1. Ag2Mo2O7 (space group P-1), Mo vacancy, site 2i at 0.33 0.32 0.75: r²SCAN with HSE06 band edges (remark: further charges may be stable) unpaired electrons (charge 0) 0.00, unpaired electrons (charge -1) 1, unpaired electrons (charge -2) 2, unpaired electrons (charge -5) 1, unpaired electrons (charge -6) 0.00
2. ErCuS2 (space group Pnma), Zr incorporated on the Er sublattice: r²SCAN with HSE06 band edges (remark: further charges may be stable) unpaired electrons outside 4f shells (charge +1) 0.00, unpaired electrons outside 4f shells (charge 0) 1